With HISS, we obtain for a Si dangling bond (backed by three Si, a model of the Pb1 centre) with added H near the interface of SiO2/Si(001) interface (model 2) (distance from interface 2 into the Si: 1.1 Å) (remark: one site in one model; a lower structure may be missing; the same calculation in HSE06 missed its lab check) a ΔE_pass (molecular H2 reference, E_F at Si midgap, negative if exothermic) of -1.11 eV. With r2SCAN meta-GGA, we obtain for an N vacancy with added H near the interface of Al2O3 on GaN(0001) (0.9 Å into the GaN from interface 2, the N face, (000-1), of GaN against Al2O3) (remark: one site in one model; includes a wider rearrangement of the stack; the passivant doesn't stay bonded at the defect; an unsure charge correction; not checked against measurements) a passivation energy referenced to molecular H2 (negative = exothermic, E_F at mid-gap of GaN) of 0.10 eV. Calculations on W_Ga-H complex near the a-SiO2/a-InGaZnO4 interface (a-InGaZnO4 side of interface 1, d = 0.3 Å) with HISS (remark: one site in one model; the passivant doesn't stay bonded at the defect; an unsure charge correction; its depth differs with its charge; not checked against measurements) yield a ΔE_pass relative to H2 molecules, E_F at mid-gap of a-InGaZnO4 (negative = exothermic) of -1.90 eV.